r2SCAN gives an In atom (bonded to 5 O; 2.87 Å from the defect) at interstitial H (charge +1; as a hydroxyl; nearest metals Ga at 2.5 Å, In at 2.6 Å, In at 2.7 Å, In at 2.9 Å and Ga at 2.9 Å) in InGaZnO4 (amorphous) (remark: not checked against measurements; a learned potential made the glass; includes a lasting rearrangement of the glass; without the cell's charged background, about 0.2 eV higher per unit of positive charge; with the core hole its sign may differ) an In 1s XPS binding energy shift (initial-state approximation) referenced to the mean of all In sites in the defect-free film of -0.14 eV and a change in the atom's initial-state In 1s binding energy on introducing the defect of -0.01 eV.